Calculations on GaN (P63mc) with Se on 2.78% of the N sites (1.2×10²¹ cm⁻³) (periodic array of neutral dopants, at the undoped r2SCAN lattice, no spin-orbit coupling) with HSE06 on r²SCAN geometries (remark: not checked against measurements) yield a Fermi level above the conduction band edge (undoped host with as many electrons in rigid bands) of 1.329 eV and a density of states at the Fermi level (undoped host with as many electrons in rigid bands) of 2e+21 per eV per cm³.
Calculations on a Si dangling bond (backed by three N) near the interface of Si3N4 on the polar faces of Al0.25Ga0.75N (1.0 Å into the amorphous Si3N4 from interface 2, the N face, (000-1), of Al0.25Ga0.75N against Si3N4) with TASK (remark: one site in one model; shallow levels aren't counted) yield a stable charge with the Fermi level at the VBM of Al0.25Ga0.75N of 1 e and a stable charge with the Fermi level at the CBM of Al0.25Ga0.75N of -1 e.
Calculations on the gas-phase dissociation Si(OEt)4 → Si(OEt)3 + OEt with B2GP-PLYP-D3(BJ)//ωB97X-D3(BJ) (remark: not checked against measurements; a structure keeps a stray imaginary mode) yield a bond dissociation energy at 0 K of 5.31 eV.
Calculations on HfO2 (polar orthorhombic, Pca2_1) co-doped with La on 3.12% and Gd on 3.12% of cation sites, with charge-compensating vacancies on 1.56% of the O sublattice (zero pressure, single Hf30LaGdO63 SQS realization, uniform (no nucleation or domain walls) switching through the tetragonal phase) with PBEsol (remark: not checked against measurements; the tetragonal structure is distorted) yield a switching barrier of 61.9 meV per formula unit, an energy of the reversed state relative to the start, with the dopants left in place of 28.5 meV per formula unit and a spontaneous polarization (half the charge switched along c) of 48.9 μC/cm².
Calculations on the reaction Si-O + HCl → Si-Cl + H-O of one molecule with one Si-O bond in organosilicate glass (SiCOH) with one methyl group to three Si (modelled as Si30C10O55H30) (lowest found in a search over such bonds) with PBE0-D3(BJ) on r²SCAN+rVV10 geometries (remark: the same calculation in r2SCAN+rVV10 missed its lab check on reaction energies; the glass is a bond-switching model) yield a reaction energy (from the free gas and the empty glass, negative if favourable) of -0.44 eV.
With RPBE//rev-vdW-DF2, we obtain for the reaction Ru(C2H5)Cp(CO)2* → Ru(C2H5)(CO)2* + (Cp)* on Ru(0001) precovered with 7.5 NH per nm² (A = 1.59 nm²) an energy of the transition state relative to the gas-phase reactant of 2.24 eV.
With LAK on r²SCAN geometries, we obtain for an O atom (bonded to 2 In and 2 Zn at 1.97 to 2.19 Å) in melt-quenched amorphous InGaZnO4 (quench rate 270 K/ps) (defect-free, melt-quenched sample 5) (remark: such values missed their lab check; a learned potential made the glass) a quadrupole coupling C_Q of ¹⁷O of -1.84 MHz.
Calculations on an O atom (bonded to 1 In and 3 Zn; 3.92 Å from the defect) at interstitial H (charge -1; as a hydroxyl; nearest metals Zn at 2.4 Å, Zn at 2.5 Å, Zn at 2.6 Å, In at 2.8 Å and Zn at 3.1 Å) in amorphous oxide with a metal composition of In:Ga:Zn = 1:1:2 with HSE06 on r²SCAN geometries (remark: such values missed their lab check; a learned potential made the glass; it may ionize in a larger cell; metals trap two of the electrons, and in HSE06 such forms are almost never as stable as charge +1; the sign means little, as η is near 1) yield a quadrupole coupling C_Q of ¹⁷O of 2.78 MHz.
Calculations on the aqueous reaction H2O + Ge(OH)(GeH3)2(SiH3) → Ge(OH)2(GeH3)2 + SiH4 (undissociated molecules at 1 mol/L in pure water, no explicit solvent) with PBE0-D3(BJ)/SMD//B3LYP-D4 (remark: checked against only a few measurements) yield a Gibbs energy of reaction at 25 °C of -12.5 kJ/mol.
Calculations on gaseous CF3I (name: trifluoroiodomethane) with binary-encounter-Bethe (BEB) theory on Hartree-Fock orbitals with an ωB97M-V threshold (remark: not checked against measurements) yield an electron-impact ionization rate coefficient (Maxwellian electrons, kT = 2 eV) of 2.5e-16 m³/s, an electron-impact ionization rate coefficient (Maxwellian electrons, kT = 3 eV) of 2e-15 m³/s, an electron-impact ionization rate coefficient (Maxwellian electrons, kT = 5 eV) of 1.2e-14 m³/s and an electron-impact ionization rate coefficient (Maxwellian electrons, kT = 10 eV) of 5.8e-14 m³/s.
Calculations on the reaction O-H* + Hf(MeCp)2Me2 → O-Hf(MeCp)2Me* + CH4 (Hf(MeCp)2Me2 = dimethylbis(methylcyclopentadienyl)hafnium) on a-HfO2 (6.7 OH/nm²) (cell footprint 1.19 nm², gas pressure set to 10 Pa) with transition-state theory on optB88-vdW//r²SCAN+rVV10 (remark: r2SCAN+rVV10 missed its lab check on sticking probabilities; a higher saddle may lie on the way; an approximate top, which may be no true saddle; one patch of a glass that a learned potential made) yield a log10 of the reverse rate constant in s⁻¹ (250 °C) of -11.5 and a log10 of the reaction probability per collision (250 °C) of -1.8.
With r²SCAN+rVV10, we obtain for In,Ta-codoped polar orthorhombic HfO2 (Pca2₁) with 12.5% In and 12.5% Ta on the cation sites (unstressed, a single quasi-random Hf24In4Ta4O64 supercell, uniform P reversal in which polar and spacer layers trade places) (remark: not checked against measurements) a switching barrier of 58.2 meV per formula unit, an energy of the reversed state relative to the start, with the dopants left in place of -0.4 meV per formula unit and a spontaneous polarization (half the charge switched along c) of 53.6 μC/cm².